Simulation summary

[PET-OMAD-S (machine-learned potential)] Ta6CN2 in P312, +1.6% equibiaxial strain in (10-10): total energy per atom referenced to zero strain = 9.694 meV atom⁻¹, half-trace of the in-plane stress tensor (compression negative) = 7.030 GPa